Within RPBE//r²SCAN+rVV10, the etch step Br2(g) → 2 Br (each on 1 Ge) (Br2 breaking its Br-Br bond) on clean Ge(100)-p(2×2) with asymmetric dimers (1.28 nm² surface cell) (remark: not checked against measurements) is found to have an energy of the same dissociation (from the separated reactants to its lowest product found, which may be bonded otherwise than in the equation) of -3.10 eV.
The etch step *AlBr + HBr(g) → *AlBr-Br + H (on 1 Br) (HBr splitting its H-Br bond; once the site has reacted with 1 HBr) on bare amorphous Al2O3 (at a site with one Al that starts bonded to O at 1.71, O at 1.79, O at 1.82 and Br at 2.27 Å, 1.11 nm² cell) was studied in RPBE//r²SCAN+rVV10 (remark: not checked against measurements; one patch of a glass that a learned potential made; other bonds change too), where its energy of the same dissociation (from the separated reactants to its lowest product found, which may be bonded otherwise than in the equation) equals 0.27 eV.